Within r2SCAN, Si-terminated fluorite CoSi₂(111) joined to a like-terminated fluorite CoSi₂(111) slab through 8.2 × 10¹⁴ atoms cm⁻² of sulfur (stack given from the bottom upwards, close-packed rows parallel, two leads in alignment) (remark: an idealized interface) is found to have a net Bader charge per area of the S of -9.6 e/nm².

Within r2SCAN with semicore states, an O atom (bonded to 2 In and 2 Zn at 1.97 to 2.27 Å) in amorphous In-Zn-O with In:Zn = 2:1 (no defects, quench #1) (remark: such values missed their lab check; a learned potential made the glass) is found to have a quadrupole coupling C_Q of ¹⁷O of 2.23 MHz.

Within transition-state theory on optB88-vdW//r2SCAN+rVV10, tricarbonyl(trimethylenemethane)ruthenium adsorbed on a full inhibitor layer of acetylacetone (enol) (bound by Hacac + OH* → C5H7O2* + H2O; 3.6 per nm²), less one molecule per cell, on amorphous Al₂O₃ surface with an OH density of 7.2 nm⁻² (lateral cell area: 1.11 nm²) (remark: not checked against measurements; one patch of a glass that a learned potential made; the slab has a lower form; with estimated vibrations) is found to have a log10 of the rate constant of molecular desorption in s⁻¹ (150 °C) of 11.7 and a log10 of the rate constant of molecular desorption in s⁻¹ (250 °C) of 12.8.

Within optB88-vdW//rev-vdW-DF2, SiH3OC(CH3)(CHC(CH3)(O)) adsorbed on Mo(110) (remark: the same calculation in rev-vdW-DF2 missed its lab check on binding energies; a lower, chelated state may have been missed; some starts fell apart, so it may be short-lived) is found to have a harmonic free energy of adsorption at 10 Pa (200 °C) of -2.76 eV, a harmonic free energy of adsorption at 10 Pa (300 °C) of -2.43 eV and a harmonic free energy of adsorption at 10 Pa (400 °C) of -2.11 eV.